Pd2TeSe6 (R-3), wavelength: 633, thickness: 10; r²SCAN, for the best-conducting or the mean polarisation (remark: above a zero of ε1 at 6.28 eV that is too damped to count); first plasmon energy Ep (best-conducting or mean polarisation) 21.43 eV